| compound | space group | method | V/N [Å³/atom] |
|---|---|---|---|
| tetragonal BaSc2La | P4/mmm | GGA-PBEsol | 32 |
| CdPb3Ga4O10 | P1 | r²SCAN | 15 |
| tetragonal HfZrPd2Cu2Al2 | P-4m2 | WC | 15 |
| tetragonal Zr2CO | P4mm | SevenNet-l3i5 (machine-learned potential) | 13 |